Calculated properties

Task: estimate the PET-MAD-S 1.6 (machine-learned potential) result for a neutral vacancy on the hafnium sublattice (V_Hf) in tetragonal HfN₄NbZr₂ in I4̄m2, #119 (32 atoms per supercell, pure elements as reference).
Answer: E_f 2.09 eV

Q: What does PET-OMat-S (machine-learned potential) give for a neutral vacancy on the tungsten sublattice (V_W) (site 1 of 2) in monoclinic Mo₃W₄ in C2/m, #12 (supercell of 28 atoms, under molybdenum-rich conditions)?
A: The E_f is 3.22 eV.

Q: What does PET-OMat-S (machine-learned potential) give for a neutral vacancy on the nitrogen sublattice (V_N) (site 1 of 7) in monoclinic Al₇AsGaN₇ in Pm, #6 (32 atoms per supercell, pure elements as reference)?
A: The E_f is 4.70 eV.

Q: What does DFT (r2SCAN) give for a neutral aluminum antisite on the chromium site (Al_Cr) in hexagonal AlCCrTi in P6̄m2, #187 (32 atoms per supercell, pure elements as reference) (remark: doubtful: the cells may be in different spin or electronic states, so their differences needn't come from the stated change)?
A: The E_f is -0.77 eV.